HfTaFe2 (Fm-3m) | r²SCAN | ε″ (interband, 3 eV) 20 | ε″ (interband, 5 eV) 11
BaAuGa2Ge (I4mm) | r²SCAN | unscreened plasma frequency 4.58 eV | rms band velocity at the Fermi level 7.43 ×10⁵ m/s | electrical resistivity times electron MFP 18.5 ×10⁻¹⁶ Ω m² | minimum plasma frequency 3.26 eV | largest intraband plasma frequency 5.11 eV | resistivity–mean free path product along the best axis 14.7 ×10⁻¹⁶ Ω m²
V7O13 (P1) | r²SCAN+U | pressure coefficient of the band gap dE_g/dP -9.8 meV/GPa | calculated V(dE_g/dV) 1.92 eV | calculated volume deformation potential of the minimum direct band gap 2.35 eV | fractional change in magnetic moment per fractional change in volume 0.26 | bulk modulus 196 GPa
MnGaNbO6 (P42nm) | r²SCAN+U shifted to the HSE06 gap | long-wavelength refractive index 2.41 | electronic part of the relative permittivity (εel) 5.79 | refractive index n (λ = 589 nm) 2.54 | long-wavelength birefringence 0.137 | Δn at 589 nm 0.140 | direct absorption edge (α = 1 μm⁻¹) 3.28 eV
In2UCl4F2 (C2/m) | r²SCAN+rVV10 | n-type DOS effective mass 13 mₑ | electron effective density of states (Nc) at 300 K 1.2e+21 cm^-3 | spacing of the two lowest conduction bands in the spin channel of the CBM 0.00 eV | opposite-spin CB edge relative to the overall CB minimum 0.56 eV | hole eff. mass 29 mₑ | mh* (DOS) 8.2 mₑ
RbPbSb (Pnma), Mössbauer signal from 121Sb nuclei | r²SCAN+rVV10 | Sb Mössbauer isomer shift with respect to InSb -0.54 mm/s | antimony nuclear quadrupole coupling e²Qq 6.19 mm/s | antimony electric field gradient (Vzz) -14.1 ×10²¹ V/m² | η of the EFG at Sb 0.39
La3AgSiS7 (P63) | r²SCAN | silicon electric field gradient (Vzz) -1.01 ×10²¹ V/m² | η of the EFG at Si 0.00
VFe6Si (P4/mmm) | r²SCAN | R(450 nm) 57 % | R(550 nm) 58 % | R(633 nm) 58 % | R(650 nm) 59 %
CsAgBe2F6 (C2/c) | r²SCAN | E_form -2.96 eV/atom
Ba3PtSe2 (Immm) | r²SCAN+rVV10 | selenium electric field gradient (Vzz) 1.00 ×10²¹ V/m² | η of the EFG at Se 0.82
Pt3CuBe2 (P4/mmm) | r²SCAN | ρλ figure of merit along the worst transport axis 12.0 ×10⁻¹⁶ Ω m²
C10H12N2 (P21/c) | r²SCAN+rVV10 shifted to the HSE06 gap | long-wavelength refractive index 1.75 | electronic part of the relative permittivity (εel) 3.08 | refractive index n (λ = 589 nm) 1.79 | long-wavelength birefringence 0.179 | Δn at 589 nm 0.199 | Abbe number 31